DFT results

formula & system & functional & remark & result \\
\hline
amorphous indium gallium zinc oxide with an atomic ratio of In:Ga:Zn = 1:3:6 & Ga atom (bonded to 4 O; 3.47 Å from the defect) at interstitial H (charge -1; as H on metal; nearest metals Zn at 1.7 Å, In at 1.8 Å, In at 2.7 Å, Zn at 3.3 Å and In at 3.4 Å) & HSE06 on r2SCAN geometries & such values missed their lab check; a learned potential made the glass; usually not the lowest form at this charge & ⁷¹Ga quadrupole coupling C_Q (eQV_zz/h) -15.1 MHz \\
InGaZnO$_{4}$ in the amorphous state & Ga atom (bonded to 4 O; 2.96 Å from the defect) at an O vacancy holding one H (charge -1; as H on metal; the missing O was bonded to 3 In and 1 Ga; nearest metals In at 1.6 Å, In at 1.8 Å, In at 2.2 Å, Zn at 3.5 Å and Ga at 3.6 Å) & r2SCAN meta-GGA & such values missed their lab check; a learned potential made the glass; metals trap two of the electrons, and in HSE06 such forms are almost never as stable as charge +1 & ⁷¹Ga quadrupole coupling C_Q (eQV_zz/h) 21.1 MHz; quadrupolar asymmetry 0.44 \\
amorphous indium gallium zinc oxide with an atomic ratio of In:Ga:Zn = 1:3:2 & Ga atom (bonded to 4 O at 1.82 to 1.86 Å) (the highest in coupling of 3 such), defect-free, quenched sample 7 & HSE06 on r2SCAN geometries & such values missed their lab check; a learned potential made the glass & ⁷¹Ga quadrupole coupling C_Q (eQV_zz/h) 11.6 MHz \\
amorphous Ga2O3 & Ga atom (bonded to 4 O at 1.82 to 1.83 Å), defect-free, quenched sample 3 & LAK on r2SCAN geometries & such values missed their lab check; a learned potential made the glass & ⁷¹Ga quadrupole coupling C_Q (eQV_zz/h) -7.5 MHz \\
amorphous In-Ga-O with In:Ga = 1:1 & Ga atom (bonded to 4 O at 1.80 to 1.91 Å) (the lower in coupling of 2 such), defect-free, quenched sample 1 & r2SCAN meta-GGA & such values missed their lab check; a learned potential made the glass & ⁷¹Ga quadrupole coupling C_Q (eQV_zz/h) -19.2 MHz; quadrupolar asymmetry 0.81 \\
amorphous Ga-Zn-O with Ga:Zn = 2:1 & Ga atom (bonded to 4 O at 1.81 to 1.93 Å), defect-free, quenched sample 2 & r2SCAN with semicore states & such values missed their lab check; a learned potential made the glass & ⁷¹Ga quadrupole coupling C_Q (eQV_zz/h) 24.2 MHz \\
amorphous Ga-Zn-O with Ga:Zn = 5:1 & Ga atom (bonded to 4 O; 2.60 Å from the defect) at interstitial H (charge +1; as a hydroxyl; nearest metals Ga at 2.4 Å, Ga at 2.6 Å, Ga at 2.6 Å, Ga at 2.8 Å and Ga at 3.4 Å) & HSE06 on r2SCAN geometries & such values missed their lab check; a learned potential made the glass; includes a lasting rearrangement of the glass & ⁷¹Ga quadrupole coupling C_Q (eQV_zz/h) 15.1 MHz \\
amorphous indium gallium zinc oxide with an atomic ratio of In:Ga:Zn = 2:2:1 & Ga atom (bonded to 4 O at 1.84 to 1.88 Å), defect-free, quenched sample 2 & r2SCAN meta-GGA & such values missed their lab check; a learned potential made the glass & ⁷¹Ga quadrupole coupling C_Q (eQV_zz/h) 8.9 MHz; quadrupolar asymmetry 0.46 \\
amorphous In-Ga-O with In:Ga = 2:1 & Ga atom (bonded to 4 O; 3.36 Å from the defect) at an O vacancy (charge +2; the missing O was bonded to 3 In and 1 Ga; nearest metals Ga at 2.1 Å, In at 2.4 Å, In at 2.6 Å, Ga at 3.2 Å and In at 3.3 Å) & HSE06 on r2SCAN geometries & such values missed their lab check; a learned potential made the glass & ⁷¹Ga quadrupole coupling C_Q (eQV_zz/h) 25.7 MHz \\
amorphous indium gallium zinc oxide with an atomic ratio of In:Ga:Zn = 3:1:1 & Ga atom (bonded to 4 O at 1.82 to 1.90 Å), defect-free, quenched sample 3 & r2SCAN meta-GGA & such values missed their lab check; a learned potential made the glass & ⁷¹Ga quadrupole coupling C_Q (eQV_zz/h) 30.0 MHz; quadrupolar asymmetry 0.10 \\